DFT results

When Ti/WC(0001) (W-terminated, clean), single adatom is calculated with r²SCAN+rVV10 (remark: this method missed its lab check on metal adatoms), the adsorption energy from the free atom (negative if bound) is -4.688 eV.

We ran hybrid DFT (HSE06) on a rhodium atom occupying a titanium lattice site (RhTi) in antiferrodistortive SrTiO3 (charge +1, spin 1, about C1 symmetry, nucleus: Rh with 6 O at 1.86 to 1.99 Å, part of the defect and with the most spin) (remark: transition-metal guests' couplings missed their lab check; some of the distortion may be the host's own; the orbital term is left out, and may be large) and found that its principal ¹⁰³Rh hyperfine value (smallest in size) is 15.5 MHz, its principal ¹⁰³Rh hyperfine value (middle in size) is 47.5 MHz, its principal ¹⁰³Rh hyperfine value (largest in size) is 47.6 MHz and its core-polarization part of the isotropic ¹⁰³Rh hyperfine coupling is 12.8 MHz.

When the gas-phase ion-pair formation e⁻ + Cu(acac)(py) → Cu(py)⁺ + acac⁻ + e⁻ (acac: acetylacetonato, py: pyridine) is calculated with ωB97M-V//ωB97X-D3(BJ) (remark: not checked against measurements), the thermochemical threshold energy at 0 K is 6.74 eV.

When C on O's site with added H near the interface of amorphous Al2O3 on amorphous InGaZn4O7 (1.9 Å into the amorphous InGaZn4O7 from interface 1) is calculated with TASK (remark: one site in one model; a metastable level in HSE06; the glass itself may hold the carrier; the passivant doesn't stay bonded at the defect; its depth differs with its charge; the same calculation in HSE06 missed its lab check), the transition level above valence band of amorphous InGaZn4O7 (+2/+1) is 0.82 eV.

When vacancy-mediated iron diffusion in Ir1 Si1 (space group Pnma, no. 62) (Ir-site species + V_Ir pair, cell setting b < a < c, chemical-potential range cut off by elemental precipitation or spontaneous vacancies, stability against other compounds not imposed) is calculated with PBEsol on r²SCAN geometries (remark: the same calculation in r2SCAN missed its lab check; an upper bound; diffusion in real samples may be far faster), the activation energy of diffusion with equilibrium vacancies (Ir-rich) is 4.65 eV and the activation energy of diffusion with equilibrium vacancies (Si-rich) is 3.19 eV.

We ran r²SCAN+rVV10 on the reaction N-SiH(NMe2)2* + NH3 + NH3 → N-SiH(NH2)(NMe2)* + HNMe2 + NH3 (co-reactant's ligand exchange; following N-H* + SiH(NMe2)3 → N-SiH(NMe2)2* + HNMe2; the grafted Si is bonded to one NH of the surface) on β-Si3N4(0001) surface with 6.0 NH2/nm² and 6.0 NH/nm² (calculated in a cell of 1.50 square nanometers) and found that its highest occupied level of the slab (before the step, relative to vacuum) is -4.39 eV, its lowest unoccupied level of the slab (before the step, relative to vacuum) is -0.66 eV and its change in the cell's outward dipole (at the transition state, from the surface before the step) is 0.08 e Å.

When the etch step (*Ge)GeH(OH)2 + HCl(g) → *GeH + GeHCl(OH)2(g) (HCl breaking the last Ge-Ge back bond) on Ge(111) with a single hydrogen atom chemisorbed on each first-layer germanium atom (computational cell spanning 1.25 nm² in the surface plane) is calculated with r²SCAN+rVV10 (remark: this method missed its lab check on barriers), the activation barrier (from the adsorbed state) is 1.44 eV, the transition-state energy (relative to the separated reactants) is 1.03 eV and the reverse barrier (from the adsorbed products) is 1.42 eV.

When Pt adatom on a freestanding 1T-phase HfSe2 monolayer is calculated with dielectric-dependent range-separated hybrid r²SCAN (remark: depends on the cell's size; such values missed their lab check), the transition level above valence band (+1/0) is 0.32 eV, the transition level below conduction band (+1/0) is 1.73 eV and the transition level relative to the vacuum level (+1/0) is -6.17 eV.

We ran harmonic transition-state theory on RPBE//rev-vdW-DF2 on the splitting of surface-bound CH3CH2I into surface-bound CH3CHI and H on the iridium (111) surface already carrying 1.9 cyclopentadienyl ligands per square nanometer (1.61 nm² of surface per periodic cell) (remark: the layer has a lower arrangement that the search missed; further bonds break past the saddle; the reactant is unbound in this method, so this means little) and found that its log10 of the forward rate constant in s⁻¹ (200 °C) is -1.4, its log10 of the forward rate constant in s⁻¹ (300 °C) is 1.0 and its log10 of the forward rate constant in s⁻¹ (400 °C) is 2.6.

We ran DFT (LDA) on (Al, Mo) co-doped rutile TiO2 with 2 Al and 1 Mo on Ti sites in 8 formula units (clamped single-domain crystal at 0 K, lowest-energy atomic arrangement found, optimized at zero stress, space group Imm2, referred to ideal rutile axes a ≤ b) (remark: the same calculation in r2SCAN+rVV10 missed its lab check; functionals give different space groups; the cell is polar, so this may be a frozen ferroelectric's response; undoped rutile TiO2 comes out much too soft) and found that its lowest principal static permittivity is 48.0, its middle principal static permittivity is 64.1 and its highest principal static permittivity is 182.

When the abstraction reaction SiCl4 + GeH3 → SiCl3 + GeH3Cl in the gas phase is calculated with transition-state theory with Eckart tunneling on r²SCAN-D4//ωB97X-D3(BJ), the log10 of the rate constant in cm³ molecule⁻¹ s⁻¹ (100 °C, high-pressure limit) is -21.0, the log10 of the rate constant in cm³ molecule⁻¹ s⁻¹ (200 °C, high-pressure limit) is -19.1, the log10 of the rate constant in cm³ molecule⁻¹ s⁻¹ (300 °C, high-pressure limit) is -17.9 and the log10 of the rate constant in cm³ molecule⁻¹ s⁻¹ (400 °C, high-pressure limit) is -17.1.

When CH3 on Al/Ir-terminated IrAl(110) in the presence of preadsorbed fluorine (9.8 × 10¹⁴ atoms/cm²) (1.02 nm² of surface per periodic cell) is calculated with optB88-vdW//rev-vdW-DF2 (remark: the same calculation in rev-vdW-DF2 missed its lab check on clean surfaces; the surface itself rearranges; the layer rearranges into a higher form than its reference, and a lower one may exist; an adsorbed state may be short-lived; the layer has a lower arrangement that the search missed; the search may have missed a lower arrangement of the layer; may include a further rebuilding of the surface), the adsorption energy (negative if bound) is -2.08 eV and the change in adsorption energy from the clean surface (positive if weaker) is -0.09 eV.

When the gallium–zirconium complex (GaAl–ZrAl) in alpha-Al2O3 (charge 0, spin 1/2, about C1 symmetry, nucleus: Al with 6 O at 1.80 to 2.00 Å, 3.25 Å from the atom with the most spin) is calculated with DD-PBE0 on HSE06 geometries (remark: this charge is never the stable one), the quadrupole coupling eQVzz/h of ²⁷Al is -4.53 MHz and the net spin on the atom (in its Voronoi cell) is 0.005 electrons.

We ran rev-vdW-DF2 on Pd_2/ML-MoSe2 (ML = monolayer) (lowest total energy among the structures sampled, no cluster-surface reaction) (remark: the same calculation in r2SCAN+rVV10 missed its lab check) and found that its binding energy per atom against isolated adatoms (positive if bound) is 0.05 eV, its energy to detach one atom as an isolated adatom is 0.10 eV, its energy per atom relative to the bulk metal is 1.81 eV and its binding energy per atom against free atoms (positive if bound) is 2.22 eV.

We ran PBEsol on HSE06 geometries on the tungsten interstitial (W_i) in ZB GaAs (charge +1, spin 1/2, about C3v symmetry, nucleus: Ga with 4 As at 2.40 to 2.59 Å and 1 W at 2.58 Å, 2.58 Å from the atom with the most spin, mean of 3 alike) and found that its net spin on the atom (in its Voronoi cell) is 0.009 electrons.

When a chromium atom occupying a germanium lattice site (CrGe) in zinc-blende Ge0.5Si0.5 (ordered cell, 1 × 10²⁰ defects per cm³, each with charge -1 and 3 unpaired electrons, no phonon scattering by free carriers) is calculated with HSE06 (partly with r²SCAN force constants) + T-matrix and Boltzmann transport (remark: the same calculation in r2SCAN missed its lab check on dopants that give free carriers; leaves out scattering by the defect's spin or reorientation; rough, as its electronic state depends on the k-points; the real, disordered material conducts heat much less well; rough, as an atom is too loosely held to be harmonic), the mean phonon-defect scattering rate (0.5 THz) is 640 ns⁻¹, the mean phonon-defect scattering rate (1 THz) is 56 ns⁻¹, the mean phonon-defect scattering rate (1.5 THz) is 34 ns⁻¹, the mean phonon-defect scattering rate (2 THz) is 37 ns⁻¹, the mean phonon-defect scattering rate (3 THz) is 110 ns⁻¹ and the mean phonon-defect scattering rate (4 THz) is 79 ns⁻¹.